Calculated properties

CuCo$_3$ in P$\bar{6}$m2, No. 187 by MS-B86bl (remark: doubtful: it includes the strain energy of another functional's geometry) => formation energy per atom 0.06 eV/atom
Cu$_2$Sc$_2$Si$_3$ in P2$_1$/m, No. 11, neutral Si vacancy (6-fold site), 28-atom supercell by HSE12s => density of electronic states g(E) within roughly 0.4 eV on either side of the Fermi level 0.267 states/eV per atom